{"formula": "CH3C(CH)CC(CH)CH3(a) → CH3C(C)CC(CH)CH3(a) + H(a) on the Ru(10-11) facet", "xc": "rev-vdW-DF2", "remark": "this method missed its lab check", "activation barrier from the adsorbed reactant [eV]": 0.63}
{"formula": "the reaction Mo(OH)Cl3* → MoOCl3* + H* on Mo(110)", "xc": "r2SCAN+rVV10//rev-vdW-DF2", "remark": "the same calculation in rev-vdW-DF2 missed its lab check", "activation barrier from the adsorbed reactant [eV]": 0.90}
{"formula": "splitting of SiH2N(CH3)2* into N(CH3)2* and SiH2* on the TaSi2(10-12) surface with silicon as the outermost layer", "xc": "RPBE//rev-vdW-DF2", "remark": "the barrier may be too low, as DFT didn't follow the whole path", "activation barrier from the adsorbed reactant [eV]": 0.63}
{"formula": "the reaction IrF6* → IrF5* + F* on Ir(111) precovered with 5.8 CH3 per nm²", "case": "1.03 nm² cell", "xc": "rev-vdW-DF2", "remark": "this method missed its lab check on clean surfaces' barriers; the saddle has no imaginary mode on a rigid slab", "activation barrier from the adsorbed reactant [eV]": 0.32, "energy of the transition state relative to the gas-phase reactant [eV]": -2.30, "energy of the transition state less that on the clean surface, both relative to the gas [eV]": -0.13}
{"formula": "ring opening of adsorbed cyclo[BBB] to adsorbed BBB on Rh(111)", "xc": "optB88-vdW//rev-vdW-DF2", "remark": "the same calculation in rev-vdW-DF2 missed its lab check; the saddle has no imaginary mode on a rigid slab", "activation barrier from the adsorbed reactant [eV]": 0.00}
{"formula": "the reaction SiBr3* → SiBr2* + Br* on W(110)", "xc": "r2SCAN+rVV10//rev-vdW-DF2", "remark": "the same calculation in rev-vdW-DF2 missed its lab check; a reactant or product has no intact minimum; further bonds break past the saddle", "activation barrier from the adsorbed reactant [eV]": 0.00}
{"formula": "loss of one Cl atom from adsorbed SiClF3 to the surface, forming SiF3* and Cl*, on Si-terminated CoSi2(111)", "xc": "r2SCAN+rVV10//rev-vdW-DF2", "remark": "the same calculation in rev-vdW-DF2 missed its lab check", "activation barrier from the adsorbed reactant [eV]": 0.90, "energy of the transition state relative to the gas-phase reactant [eV]": 0.60}
{"formula": "dissociation of adsorbed CH2OH into adsorbed CHOH and an adsorbed H atom on Si-terminated MnP-type RhSi(011) (axes b < a < c)", "xc": "optB88-vdW//rev-vdW-DF2", "remark": "the same calculation in rev-vdW-DF2 missed its lab check", "activation barrier from the adsorbed reactant [eV]": 0.88}
{"formula": "decomposition of adsorbed MoOCl2 to adsorbed MoCl2 and adsorbed O on the silicon-terminated (10-11) face of hexagonal MoSi2", "xc": "r2SCAN+rVV10//rev-vdW-DF2", "remark": "the same calculation in rev-vdW-DF2 missed its lab check", "activation barrier from the adsorbed reactant [eV]": 0.97}
{"formula": "CH3N* → CH3* + N* step on the Al-terminated γ-TiAl(110) slab", "xc": "r2SCAN+rVV10//rev-vdW-DF2", "remark": "the same calculation in rev-vdW-DF2 missed its lab check; the slab's lower magnetic state isn't used", "activation barrier from the adsorbed reactant [eV]": 1.17}
{"formula": "surface reaction SiHN(CH3)2_ads → SiN(CH3)2_ads + H_ads on C54-type TiSi2(131) terminated by both Si and Ti atoms (axis convention a < b < c)", "xc": "optB88-vdW//rev-vdW-DF2", "remark": "the same calculation in rev-vdW-DF2 missed its lab check", "activation barrier from the adsorbed reactant [eV]": 0.45}